Compound & Symmetry & System & Method & Remark & Result & measured \\
\hline
orthorhombic V$_2$O$_3$ (vanadium oxide) & Iba2 & - & r2SCAN+U & - & formation energy from the elements -2.52 eV atom⁻¹ & V2O3 (hexagonal, R-3c): formation enthalpy -1218.8 kJ/mol (298 K) \\
cubic Cu$_6$TaNbSe$_8$ (copper tantalum niobium selenide) & F$\bar{4}$3m & - & r²SCAN & - & E$_{hull}$ 0.0 meV per atom; E$_{coh}$ per atom 4.23 eV atom⁻¹; density 5.88 g/cc; formation enthalpy with spin-orbit coupling -0.603 eV atom⁻¹ & - \\
In2TeS4 & I4/m & holes & HSE06 with spin–orbit coupling & - & thermopower at 300 K for a doping level of 1e+18 cm⁻³ 744 uV/K; thermopower at 300 K for a doping level of 1e+19 cm⁻³ 546 uV/K; thermopower at 300 K for a doping level of 1e+20 cm⁻³ 349 uV/K; thermopower at 300 K for a doping level of 1e+21 cm⁻³ 161 uV/K & - \\
orthorhombic BaSmCuS$_3$ (barium samarium copper sulfide) & Cmcm & - & r²SCAN & - & ε(0) 14.7 & - \\
monoclinic LiUO$_2$(BO$_3$) & P2$_1$/c & - & r²SCAN & - & E$_{hull}$ 0.0 meV per atom; E$_{coh}$ per atom 6.35 eV atom⁻¹; density 5.52 g/cc; formation enthalpy with spin-orbit coupling -2.940 eV atom⁻¹ & - \\
tetragonal Ti$_4$TaC$_5$ (titanium tantalum carbide) & I4/m & - & r²SCAN & - & mean onsite force constant of the titanium atoms 264 N/m; mean onsite force constant of the tantalum atoms 331 N/m; mean onsite force constant of the carbon atoms 258 N/m & - \\
hexagonal Ca$_3$C$_3$Se & P$\bar{6}$m2 & - & r²SCAN & - & frequency of the highest phonon mode 1778 1/cm; highest zone-centre LO frequency 1778 1/cm; DOS-weighted average phonon frequency ω$_{av}$ 356 1/cm; Debye temperature from the mean lattice vibrational frequency 683 K; widest gap in the phonon density of states 499 1/cm; zero-point vibrational energy (ZPVE) 66.3 meV per atom & - \\
orthorhombic BiCu$_3$S$_3$ (bismuth copper sulfide) & P2$_1$2$_1$2$_1$ & - & r²SCAN & signs depend on the cell's orientation & piezo coefficient d14 9.8 pC/N; piezo coefficient d25 4.6 pC/N; piezo coefficient d36 17.6 pC/N & - \\